Task: estimate the HSE result for a neutral H interstitial in NdPd3S4 in Pm-3n (32-atom cell).
Answer: total spin moment ms of the cell 11.07 μB and maximum site-projected spin moment 2.998 μB

Q: What does SOGGA give for VMn₂Zn in #123 (remark: doubtful)?
A: The electronic density of states near the Fermi level (within about 0.4 eV) is 0.657 states/eV per atom, the near-EF spin polarization is -23.36 % and the maximum site-projected spin moment is 2.658 μB.

Task: estimate the r²SCAN result for TaW₄Mo₄ in #139.
Answer: electronic density of states near the Fermi level (within about 0.2 eV) 0.443 states/eV per atom

Task: estimate the r²SCAN result for a (10-10)-oriented TaReSi surface in #189 (17.8 Å film).
Answer: mean NN distance 2.512 Å, film thickness (nucleus to nucleus) 16.21 Å and shortest nearest-neighbor distance 2.344 Å

Task: estimate the DFT-LDA result for a (110)-oriented Y₄AgIn surface in #123 (7.5 Å film) (remark: doubtful: it includes the strain energy of another functional's geometry).
Answer: surface formation energy 1.13 J/m^2

Q: What does r²SCAN give for a (110) film of NiFe (about 10 Å thick ({110} on the underlying cubic axes), with Mo for the outermost Fe) (remark: doubtful)?
A: The electron work function is 4.00 eV.

Task: estimate the PBEsol+DMFT result for Ni₃AuSn₂Bi in #1.
Answer: largest lasting magnetic moment of any d shell in the paramagnetic regime 0.060 μB, largest instantaneous d-shell magnetic moment 0.969 μB and quasiparticle mass renormalization 1.230

Q: What does PET-MAD-S 1.6 (machine-learned potential) give for Ag₃Cu₂Al₂ in #160?
A: The enthalpy of formation is 0.04 eV atom⁻¹.

Task: estimate the PBEsol+D3 result for a (100)-oriented SrAu₂SiSe₄ surface in #23 (16.4 Å film) (remark: doubtful: it includes the strain energy of another functional's geometry).
Answer: surface formation energy 0.79 J/m^2

Task: estimate the GGA-PBEsol result for In substituting for Pd (site 2 of 3) in RhPd3Te6 in R3 (1 in 12) (remark: doubtful).
Answer: substitution energy E_sub 0.85 eV

Task: estimate the r²SCAN result for a neutral La-on-Ca antisite in CaLa3Pt2 in Pmc21 (24-atom cell).
Answer: electronic density of states near the Fermi level (within about 0.4 eV) 0.932 states/eV per atom

Q: What does DFT-LDA give for La₂ScPt₂ in #127?
A: The electronic density of states near the Fermi level (within about 0.4 eV) is 1.071 states/eV per atom.